Computed values

## Pb3SnSe4 (I4/mmm), (100) surface, 12.1 Å film
hybrid DFT (HSE06) results
electron affinity: 3.20 eV